{"compound": "Cs4Se9Sn3Sr", "space_group": "R3, rhombohedral", "method": "r2SCAN", "B0 [GPa]": 17}
{"compound": "N2O6Zn", "space_group": "R-3, rhombohedral", "method": "r²SCAN+rVV10", "B0 [GPa]": 32}